LaLuAl2O6 (Imm2) by DFT-PBEsol → volume 10.4 Å³/atom
HfTi3C4 (Pmmm) by WC → mean density of states in a window of roughly ±0.2 eV centred on EF 0.287 states/eV per atom